Calculated properties

formula; space group; system; method; remark; result
Cu₂GaBS₄; I4̄; Si(Ga); DD-RSH-CAM; further charges may be stable; "ε(1+/1-) − Ev 2.56 eV; Ec − ε(1+/1-) 0.97 eV; ε(1-/3-) − Ev 3.33 eV; Ec − ε(1-/3-) 0.20 eV"
Ag₂Ta₄O₁₁; R3̄c; F(O), on the 36f position with (x, y, z) = (0.03, 0.28, 0.53); r2SCAN with HSE06 band edges; further charges may be stable; "ε(1+/0) − Ev 4.13 eV; Ec − ε(1+/0) 0.00 eV"
LiInMo₃O₈; P3m1; V(Li); DD-RSH-CAM; further charges may be stable; "ε(0/1-) − Ev 1.05 eV; Ec − ε(0/1-) 2.09 eV"
Bi₇Ta₃O₁₈; P1; W(Ta), on the 1a site, fractional coordinates 0.83, 0.65, 0.79; DD-RSH-CAM; -; "ε(1+/0) − Ev 3.04 eV; Ec − ε(1+/0) 1.17 eV; ε(0/1-) − Ev 4.08 eV; Ec − ε(0/1-) 0.12 eV"
PbUO₂(SeO₃)₂; Pmc2₁; N(O), 4c site (0.35, 0.35, 0.61); HSE06; -; "ε(3+/2+) − Ev 0.57 eV; Ec − ε(3+/2+) 2.98 eV; ε(0/1-) − Ev 1.57 eV; Ec − ε(0/1-) 1.98 eV"
2H-WSe₂; -; V(Se); HSE06; -; "ε(0/1-) − Ev 1.15 eV; Ec − ε(0/1-) 0.30 eV"
PdP2; C2/c; Ge on P's site; r2SCAN with HSE06 band edges; -; "ε(0/1-) − Ev 0.02 eV; Ec − ε(0/1-) 0.98 eV"
CuMgVO4; Cmcm; Mg on Cu's site; HSE06; further charges may be stable; "ε(1+/0) − Ev 1.26 eV; Ec − ε(1+/0) 1.38 eV"
La2ZnPtO6; P21/c; O vacancy, site 4e at 0.35 0.21 0.05; HSE06; further charges may be stable; "ε(2+/1+) − Ev 0.39 eV; Ec − ε(2+/1+) 2.96 eV; ε(1+/0) − Ev 1.02 eV; Ec − ε(1+/0) 2.32 eV"
LaTa₃O₉; C2/m; Laᵢ; HSE06; further charges may be stable; "ε(3+/2+) − Ev 3.79 eV; Ec − ε(3+/2+) 0.00 eV; ε(2+/1+) − Ev 3.79 eV; Ec − ε(2+/1+) 0.00 eV; ε(1+/0) − Ev 3.79 eV; Ec − ε(1+/0) 0.00 eV"
cubic Y₂O₃; Ia3̄; Hᵢ–Ca(Y) complex; PBE0; -; "ε(1+/0) − Ev 0.77 eV; ε(0/2-) − Ev 4.25 eV"
MgHg3Se4; P-43m; Mg vacancy; HSE06; -; "ε(4+/2+) − Ev 0.16 eV; Ec − ε(4+/2+) 0.60 eV; ε(0/2-) − Ev 0.64 eV; Ec − ε(0/2-) 0.13 eV"
Sc₂Te₃; Fddd; Hf(Sc), on the 16g position, fractional coordinates 0.12, 0.12, 0.04; r2SCAN+rVV10 with HSE06 band edges; -; "ε(1+/0) − Ev 0.59 eV; Ec − ε(1+/0) 0.01 eV"
stannite Cu₂BeSnS₄; -; Mg(Cu); r2SCAN with HSE06 band edges; further charges may be stable; "ε(1+/0) − Ev 1.13 eV; Ec − ε(1+/0) 0.03 eV"
ZnGeO₃ ilmenite; -; N(O); r2SCAN with HSE06 band edges; -; "ε(0/1-) − Ev 2.39 eV; Ec − ε(0/1-) 2.03 eV"
K₄BeP₂; R3̄m; Si(P); r2SCAN+rVV10 with HSE06 band edges; -; "ε(0/1-) − Ev 1.71 eV; Ec − ε(0/1-) 0.18 eV"
AgPO₃; P2₁/c; Cl(O), Wyck. 4e, frac. coords [0.12, 0.49, 0.67]; HSE06; -; "ε(1+/1-) − Ev 2.38 eV; Ec − ε(1+/1-) 1.44 eV"
Ba₂Si₅N₈; Pmn2₁; Al(Si), Wyckoff 4b, (x, y, z) = (0.25, 0.66, 0.19); r2SCAN with HSE06 band edges; -; "ε(0/1-) − Ev 1.00 eV; Ec − ε(0/1-) 3.13 eV"
Zn3BeTe4; P-43m; Cr on Zn's site; HSE06; -; "ε(0/1-) − Ev 1.43 eV; Ec − ε(0/1-) 1.35 eV"
BaYAgTe3; Cmcm; La on Ba's site; r2SCAN+rVV10 with HSE06 band edges; -; "ε(1+/0) − Ev 1.33 eV; Ec − ε(1+/0) 0.03 eV"
Rb₂Cu₂TiS₄; P4₂/mcm; Mg(Cu); r2SCAN with HSE06 band edges; further charges may be stable; "ε(1+/0) − Ev 1.65 eV; Ec − ε(1+/0) 0.99 eV"
α-Mg₂C₃; -; Al(C), on the 2a site, fractional coordinates 0, 0, 0; r2SCAN with HSE06 band edges; further charges may be stable; "ε(3+/2+) − Ev 0.38 eV; Ec − ε(3+/2+) 2.04 eV; ε(2+/1-) − Ev 0.84 eV; Ec − ε(2+/1-) 1.58 eV"
w-AlN; -; Nᵢ–O(N) complex; HSE06; O_N–N_i(-2) has rearranged away from the named sites; "ε(0/2-) − Ev 3.33 eV; Ec − ε(0/2-) 2.27 eV"
rutile TiO₂; P4₂/mnm; V(O); HSE06; sensitive to the host's soft mode; "ε(2+/1+) − Ev 3.02 eV; Ec − ε(2+/1+) 0.37 eV; ε(1+/0) − Ev 3.17 eV; Ec − ε(1+/0) 0.22 eV"
TmPtSb; F4̄3m; V(Sb); r2SCAN with HSE06 band edges; 4f levels left out; "ε(1+/0) − Ev 0.05 eV; Ec − ε(1+/0) 0.57 eV; ε(0/1-) − Ev 0.35 eV; Ec − ε(0/1-) 0.26 eV"
BiO(IO₃); Pca2₁; C(O), on the 4a site, fractional coordinates 0.15, 0.7, 0.23; HSE06; further charges may be stable; "ε(4+/2+) − Ev 1.22 eV; Ec − ε(4+/2+) 2.32 eV; ε(2+/1-) − Ev 2.21 eV; Ec − ε(2+/1-) 1.33 eV; ε(1-/2-) − Ev 2.25 eV; Ec − ε(1-/2-) 1.29 eV"
monoclinic HfO₂; -; Sn(Hf)–Ba(Hf) complex; r2SCAN; the host may rearrange around Ba_Hf–Sn_Hf(0); ε(0/1-) − Ev 0.75 eV
ordered Hf₀.₅Ti₀.₅O₂; P1̄; Ce(Hf); r2SCAN with HSE06 band edges; further charges may be stable; "ε(2+/0) − Ev 0.53 eV; Ec − ε(2+/0) 4.39 eV; ε(0/1-) − Ev 3.49 eV; Ec − ε(0/1-) 1.43 eV"
anti-K2NiF4-type Ca₄Bi₂O; -; Oᵢ; HSE06; further charges may be stable; "ε(0/2-) − Ev 0.55 eV; Ec − ε(0/2-) 0.88 eV"
α-Al₂O₃; -; Mg(Al)–Ca(Al) complex; HSE06; "the host may rearrange around Ca_Al–Mg_Al(+2); the host may rearrange around Ca_Al–Mg_Al(+1)"; "ε(2+/1+) − Ev 0.24 eV; Ec − ε(2+/1+) 7.87 eV"
InS; I4/mmm; V(S); DD-RSH-CAM; -; "ε(2+/1+) − Ev 0.67 eV; Ec − ε(2+/1+) 0.00 eV; ε(1+/0) − Ev 0.67 eV; Ec − ε(1+/0) 0.00 eV"
ordered CuBSe₀.₅S₁.₅; C2; Be(B); HSE06; -; "ε(0/1-) − Ev 0.09 eV; Ec − ε(0/1-) 2.48 eV"